First-principles data

1. VNb5N6 (P-6m2, No. 187): PET-OMAD-S (machine-learned potential) volume 10.1 Å³ per atom
2. Sb2O2ClBr, sheet: HSE06 ionization potential 7.32 eV